Computed values

V_S near the a-SiO2/1L-MoS2 interface, 1.5 Å into the monolayer MoS2 from interface 1, at a site bonded to 3 Mo by HSE06+D3(BJ) (remark: one site in one model) → net magnetic moment (spin only) in charge state -2 2 μB, smallest Mo-Mo interatomic distance across the vacant site (charge state -2) 3.17 angstrom, peak single-atom spin from Hirshfeld population analysis, on Mo, in the -2 charge state 0.68 μB
C-site vacancy in the interface region of SiO2 on a 4H-SiC(1-100) substrate, 2.0 Å into the 4H-SiC from interface 1, at a site bonded to 4 Si by HSE06 (remark: one site in one model) → net magnetic moment (spin only) in charge state -1 1 μB, smallest Si-Si interatomic distance across the vacant site (charge state -1) 2.44 angstrom, peak single-atom spin from Hirshfeld population analysis, on Si, in the -1 charge state 0.23 μB
Cr adatom on a freestanding 1T-phase SnS2 monolayer by HSE06 (remark: such sites, shapes and spins missed their lab check) → net spin polarization N_↑ − N_↓ in the +2 charge state 4 μB, nearest-neighbour Cr–S distance in charge state +2 2.33 angstrom, vertical height of Cr above the outermost atomic layer of the monolayer, charge state +2 1.33 angstrom, QB(Cr) at q = +2 1.24 e, net spin polarization N_↑ − N_↓ in the +1 charge state 3 μB, nearest-neighbour Cr–S distance in charge state +1 2.31 angstrom
C substituting for an outer N atom in free-standing monolayer WSi2N4 by HSE06 (remark: such sites, shapes and spins missed their lab check) → net spin polarization N_↑ − N_↓ in the -1 charge state 0.0 μB, nearest-neighbour C–Si distance in charge state -1 1.76 angstrom, QB(C) at q = -1 -2.84 e
an O vacancy with added 2 H near the interface of amorphous ZrO2 on amorphous SiO2, 1.2 Å into the amorphous ZrO2 from interface 1 by HSE06 (remark: one site in one model; the passivant doesn't stay bonded at the defect) → net magnetic moment (spin only) in charge state +3 1 μB, peak single-atom spin from Hirshfeld population analysis, on Zr, in the +3 charge state 0.38 μB
a Ga vacancy near the interface of HfO2 on GaAs(110), 1.1 Å into the GaAs from interface 2, the lower (110) face of GaAs against HfO2, at a site bonded to 3 As + 1 O by HSE06 (remark: one site in one model; the defect moves or rebonds away from this site) → net magnetic moment (spin only) in charge state -1 0.00 μB, shortest O–As separation across the vacancy, charge state -1 3.39 angstrom
Si_db + Cl (site back-bonded to three Si) near the interface of a Si2N2O film on a Si(001) substrate, 1.0 Å into the Si from interface 2 by HSE06 (remark: one site in one model) → net magnetic moment (spin only) in charge state 0 0.00 μB, shortest interatomic distance from the Cl atom to a bonded neighbour, Si, charge state 0 2.058 angstrom, intrinsic atomic orbital charge, Cl atom, q = 0 -0.23 e
one F atom on suspended 1H-WS2 monolayer with a closest-spaced top–bottom pair of S vacancies, where it lands by rev-vdW-DF2 on r²SCAN+rVV10 geometries → M_tot (spin) 1 μB